DFT results

Bi2Sb4Se9, two-dimensional (2D) nanosheet by optB88-vdW (remark: doubtful: the cell and its end members may not have kept one structure) → energy of mixing from Bi2Se3 and Sb2Se3 as such sheets -1.999 meV/atom